HSE06 (partly with r2SCAN force constants) + T-matrix and Boltzmann transport run on zinc-blende SiC, manganese on the carbon site, charge +2, 3 unpaired electrons, Mn relaxed off the site, like an interstitial beside a vacancy, no free-carrier scattering, 1e20 defects/cm³ (remark: the same calculation in r2SCAN missed its lab check on dopants that give free carriers; the defect's scattering is probably a little low; leaves out scattering by the defect's spin or reorientation; may not be converged in the phonon mesh; from a small supercell, whose images affect the defect strongly) finished: lattice contribution to thermal conductivity at 300 K including boundary scattering with L_b = 20 nm = 26.0 W/m-K, lattice contribution to thermal conductivity at 300 K including boundary scattering with L_b = 100 nm = 48.7 W/m-K, lattice contribution to thermal conductivity at 300 K including boundary scattering with L_b = 1000 nm = 74.6 W/m-K